At the r2SCAN+rVV10 level, Sr<sub>8</sub>Bi<sub>5</sub>Cl (I-4) shows an average volume per atom of 36.3 Å^3/atom. At the r2SCAN level, ullmannite-type PdSbSe shows a crystallographic density D<sub>x</sub> of 7.82 g/cm3, a decomposition energy ΔE<sub>d</sub> (compound minus competing phases) of -71 meV per atom, a cohesive energy of 3.49 eV atom⁻¹ and a total DOS at the Fermi energy of 0.42 per eV per atom. When it is measured, the density is 8.09 g/cm³ (milotaite, calculated from X-ray cell).